First-principles data

formula & symmetry & case & functional & result \\
\hline
ScAlO$_3$ (scandium aluminate) & No. 148 & (01$\bar{1}$2) slab & DFT (r2SCAN) & molecular CH$_4$ adsorption energy (DFT, r2SCAN) -0.29 eV \\
CdAl$_2$GeAs$_4$ & No. 121 & - & r²SCAN+rVV10 & magnetic moment 0.0 μB/atom \\
ScPt$_5$Ge & No. 123 & (113) slab & DFT (r2SCAN) & surface energy σ 1.8 J m-2 \\
Ba$_3$Ag$_4$ & No. 12 & - & r²SCAN+rVV10 & shear modulus 12 GPa; modulus of elasticity in tension 32 GPa \\
TaMnAl$_6$ & No. 123 & - & DFT (r2SCAN) & magnetic moment 0.2 μB/atom \\
BiRhWO$_6$ & No. 143 & - & DFT (r2SCAN) & calculated density 8.36 g cm⁻³; cohesive energy (E$_{coh}$) 5.27 eV/atom \\
La$_{11}$Se$_8$S$_8$ & No. 81 & (121) slab & RPBE & RPBE ΔE$_{ads}$(*N) 0.24 eV \\
ScIrH$_6$ & No. 166 & - & DFT (r2SCAN) & calculated density 6.76 g cm⁻³; decomposition energy (negative if stable) 64 meV/atom; cohesive energy (E$_{coh}$) 3.49 eV/atom \\